crystal & symmetry & system & functional & remark & electronic DOS in a window of about ±0.2 eV centered on the Fermi energy [states/eV per atom] \\
\hline
Mg2LaSnGe & - & (100)-oriented slab, thickness ~9 Å, In replacing the outermost Mg atoms & HISS & doubtful & 0.429 \\
MgYPt2Si2 & P-3m1, trigonal & (11-20) surface, d_slab = 4.2 Å & v2-sregTM & - & 0.617 \\